Computed values

compound & space group & case & method & remark & result \\
\hline
Cu$_{2}$Pt$_{3}$Mo & P4/mmm & - & PET-MAD-S 1.6 (machine-learned potential) & without LO-TO splitting & highest zone-center phonon frequency 240 cm-1 \\
ordered Sr$_{0.5}$Ca$_{0.5}$Ag$_{2}$ & Cm & - & DFT (LDA) & - & volume 22.4 Å³/atom \\
LuCr2Si2 & I4/mmm & - & PET-OMat-S (machine-learned potential) & without LO-TO splitting & highest zone-center phonon frequency 437 cm-1 \\
HfRhBi & F-43m & - & DFT (LDA) & - & volume 20.8 Å³/atom \\
ZnCoFe$_{2}$ & P4mm & - & DFT-HSE06 & - & lowest optical phonon at the zone centre (negative if imaginary) 164.4 cm⁻¹ \\
YTi2Al4 & I4/mmm & - & DFT-r2SCAN & - & phonon-limited resistivity at 300 K 36.9 μΩ cm \\
Cd$_{3}$Zr$_{2}$ & P4/nmm & in the unit cell of Zr$_{2}$Au$_{3}$ & MACE-MPA-0 (machine-learned potential) & without LO-TO splitting & highest zone-center phonon frequency 200 cm-1 \\
NbMg$_{5}$O$_{6}$ & C2/m & - & r2SCAN+rVV10 & doubtful: a missing or small moment may come from starting with too little spin, or none & volume 9.7 Å³/atom \\
In$_{2}$Ni$_{3}$Ge & P6/mmm & - & DFT-r2SCAN & without LO-TO splitting & highest zone-center phonon frequency 303 cm-1 \\
PtHf$_{3}$S$_{3}$Se$_{5}$ & P3m1 & biaxial ε$_{∥}$ = +1%, (0001) plane & r2SCAN+rVV10 & without LO-TO splitting & highest zone-center phonon frequency 316 cm-1 \\
TlRbI$_{2}$O$_{6}$ & Pm & - & DFT-HSE06 & - & volume 19.3 Å³/atom \\
Sr$_{4}$N$_{2}$ClI & R-3m & - & PET-OMat-S (machine-learned potential) & without LO-TO splitting & highest zone-center phonon frequency 410 cm-1 \\